Task: estimate the r2SCAN + spin-orbit coupling result for Ti3Fe2Cu (P4/mmm).
Answer: magnetic anisotropy constant -0.067 MJ/m³ and magnetic anisotropy energy -0.017 meV per magnetic atom

Task: estimate the r2SCAN + spin-orbit coupling result for CrAu4 (I4/m).
Answer: magnetic anisotropy constant -0.45 MJ/m³ and magnetic anisotropy energy -0.24 meV per magnetic atom